Computed values

Task: estimate the GGA-PBEsol result for rhombohedral Cd5Sn3Se8 (space group R-3m, #166) (-1.5% biaxial strain in the (0001) plane).
Answer: volume 23.4 Å³/atom